Computed values

PBE run on Li2AlInW4O16 [C2] finished: volume = 11.3 Å^3/atom
LDA run on ordered Sc0.5Al0.5N [R-3m], neutral scandium vacancy (V_Sc), under +2% of biaxial strain in the (0001) plane ({111} on the underlying cubic axes), 32-atom cell, from the pure elements finished: formation energy = 9.68 eV
r²SCAN run on AlNbO4 [Pbcn], (010) surface, 16.9 Å film finished: ionization potential = 7.08 eV
SCAN run on VNb2CN2 [P-6m2], antimony substitutional on vanadium (Sb_V), 1 in 4 finished: density of electronic states g(E) within roughly 0.4 eV on either side of the Fermi level = 0.424 states/eV per atom
PBE run on MnP-type NiSi [Pnma], (001) surface, 5.5 Å film (remark: doubtful: it includes the strain energy of another functional's geometry) finished: specific surface energy = 1.95 J/m²
PBE run on tantalum disilicide (TaSi2) [Fddd] finished: density of electronic states g(E) within roughly 0.4 eV on either side of the Fermi level = 0.298 states/eV per atom
rev-vdW-DF2 run on Zr4TaC5 [I4/mmm], (110) surface, 4.6 Å film (remark: doubtful: it includes the strain energy of another functional's geometry) finished: specific surface energy = 2.02 J/m²
PBE run on TaNiAl2 [I-4m2], (100) surface plane, 5.6 Å film finished: calculated energy band gap = 0.00 eV
r2SCAN+rVV10 run on Sb2SeSI2 [Pmc21] (remark: doubtful: it includes the strain energy of another functional's geometry) finished: mixing energy relative to SbSeI and SbSI in the Pnma structure = 4.048 meV per atom
PBE run on NiCuAl [P3m1] (remark: doubtful: it includes the strain energy of another functional's geometry) finished: formation enthalpy = -0.14 eV atom⁻¹
PBEsol run on K2NaCoF6 [F-43m] finished: volume = 16.3 Å^3/atom
HSEsol run on Sn2GeSe6, neutral Sn-on-Se antisite (next to 1 Ge and 2 Sn) in a sheet, 27-atom cell (remark: doubtful) finished: EA = 4.63 eV
MACE-MPA-0 (machine-learned potential) run on geikielite (MgTiO3) [R-3] finished: formation enthalpy = -3.12 eV atom⁻¹; vs experiment: formation enthalpy = -1573.6 kJ/mol
PBEsol run on SnGe2 [P3m1], (11-20) surface plane, 4.2 Å film, hydrogen-capped finished: surface energy referenced to the bulk and molecular H2 = 0.345 J/m²
revPBE run on TaMoCN [P3m1], (11-20) surface plane, 8.8 Å film finished: electron work function = 3.79 eV
PET-MAD-S 1.6 (machine-learned potential) run on RuIr [R-3m], (11-20) surface plane, 8.1 Å film finished: specific surface energy = 3.10 J/m²
PBEsol run on NaBiS2 [R-3m], (11-20) surface, 12.0 Å film finished: average nearest-neighbour interatomic distance = 2.661 Å, film thickness measured between the outermost atomic centers = 9.994 Å, shortest interatomic distance = 2.575 Å
SCAN run on InGaAlN3 [P21], (001) surface plane, 4.9 Å film finished: EA = 4.37 eV
PBEsol run on orthorhombic perovskite barium titanate, neutral titanium vacancy (V_Ti), 30-atom cell, from the pure elements finished: formation energy = 14.63 eV
PBE run on ilmenite-type magnesium metastannate [R-3], (11-20) surface plane, 8.0 Å film finished: ionization potential = 6.74 eV
LDA run on TaMo [Pm-3m] (remark: doubtful) finished: density of electronic states g(E) within roughly 0.4 eV on either side of the Fermi level = 0.662 states/eV per atom
r²SCAN run on Li3Au2F5 [Immm] finished: density of electronic states g(E) within roughly 0.4 eV on either side of the Fermi level = 0.200 states/eV per atom
PET-MAD-S 1.6 (machine-learned potential) run on InGaSbAs [R3m], tin substitutional on indium (Sn_In), 1 in 7 finished: substitution energy E_sub = 0.39 eV
PBE run on EuAgAs [P63/mmc] (remark: doubtful) finished: density of electronic states g(E) within roughly 0.4 eV on either side of the Fermi level = 1.011 states/eV per atom, spin polarisation near the Fermi level = 84.24 %